Computed values

1. AuZn intermetallic (space group #198), neutral Au vacancy (V_{Au}), 32-atom host supercell, Zn-rich regime: vdW-DF3-opt1 (remark: doubtful: it includes the strain energy of another functional's geometry) formation energy 0.58 eV
2. Ti3AlC (titanium aluminum carbide) (space group #63), neutral Al self-interstitial (Al_{i}), 30 atoms per supercell, pure elements as reference: PET-OMat-S (machine-learned potential) formation energy 2.65 eV
3. Y5InSe4 (yttrium indium selenide) (space group #87), neutral Y vacancy (V_{Y}) (next to 1 In and 5 Se), 30 atoms per supercell, pure elements as reference: DFT (r2SCAN) formation energy 1.84 eV
4. BaCaSb (space group P4/nmm), neutral Sb vacancy, 24-atom cell, from the pure elements: optB88-vdW (remark: doubtful: it includes the strain energy of another functional's geometry) formation energy 4.10 eV